Simulation summary

Within r²SCAN, In₇Sb (#225) is found to have a nearest neighbours (In–In) of 3.36 Å and a nearest neighbours (In–Sb) of 3.36 Å.